Computed values

r²SCAN run on Ti16Si31P in C2, monoclinic finished: compression modulus = 149 GPa
r²SCAN run on Ru2WSi in P4/mmm, tetragonal finished: compression modulus = 313 GPa
r²SCAN+rVV10 run on cubic cesium hexafluoroaluminate finished: compression modulus = 42 GPa
r²SCAN run on CuCd2GaS4 in Pmn21, orthorhombic finished: compression modulus = 69 GPa
r²SCAN run on cubic antiperovskite Sr3SnO finished: compression modulus = 49 GPa
r²SCAN run on Mg4CuIn3 in P4/mmm, tetragonal finished: compression modulus = 52 GPa
r²SCAN run on La4Zr3O12 in R-3, rhombohedral finished: compression modulus = 148 GPa
r²SCAN run on Chevrel-phase NaMo6Se8 finished: compression modulus = 43 GPa